## Cu diffusion in fcc Au (bulk)
r²SCAN results
remark: this method missed its lab check
migration energy of the Cu–vacancy pair on Au sites: 0.52 eV

## amorphous In-Ga mixed oxide with a molar In-to-Ga ratio of 1:5, Ga atom (neighbours O at 1.93, 1.94, 1.97 and 2.03 Å; H at 1.58 Å; nearest metal Ga at 2.73 Å; 1.58 Å from the defect) at an O vacancy holding two H (charge 0; as two H on metals; the missing O was bonded to 3 Ga; nearest metals Ga at 2.0 Å, Ga at 2.0 Å, Ga at 2.5 Å, Ga at 3.2 Å and Ga at 3.6 Å)
r²SCAN ΔSCF results
remark: not checked against measurements; a learned potential made the glass
ΔBE(Ga 2p) relative to the Ga mean in the defect-free film: -0.44 eV